DFT results

crystal & symmetry & method & V/N [A^3/atom] \\
\hline
tetragonal In4BiTe3 & I4/mmm, tetragonal & PET-MAD-S 1.6 (machine-learned potential) & 30.2 \\